4H-carborundum, Sc_{Si}–Si_{C} pair, 4H, charge state 0, spin 1/2, kk configuration on C and Si sites, near-C3v point group; r²SCAN on HSE06 geometries; sum of C atomic spin populations 0.25 electrons; sum of Sc atomic spin populations 0.17 electrons; sum of Si atomic spin populations 0.58 electrons
C (carbon) [Fd-3m, no. 227], Ge_{C}–V_{C} pair, q = -1, S = 1/2, ~C_2h; r²SCAN on HSE06 geometries; sum of C atomic spin populations 1.00 electrons; sum of Ge atomic spin populations -0.01 electrons